amorphous Al2O3 on amorphous InGa3Zn2O8, O atom (bonded to 1 H at 0.97 Å, 1 Zn at 2.01 Å and 1 Sn at 2.02 Å; bonded to the added H and Sn; 1.5 Å into the amorphous InGa3Zn2O8 from the interface) at Sn on Ga's site with added H (charge +2; 0.6 Å into the amorphous InGa3Zn2O8 from the interface) in a stack | r2SCAN ΔSCF on HSE06 geometries (remark: atoms' shifts narrowly missed their lab check; one small model of the interface; includes a wider rearrangement of the stack; an unsure alignment) | core-level O 1s binding-energy shift (relative to the same atom without the defect) 1.46 eV